decomposition of surface-bound BH3 to surface-bound BH2 and H on Ru(0001) with 5.9 coadsorbed Cl atoms per nm², slab cell with a surface area of 1.02 nm² / r2SCAN+rVV10//rev-vdW-DF2 (remark: not checked against measurements) / reaction energy relative to isolated adsorbed species, without coadsorbate interactions: -0.34 eV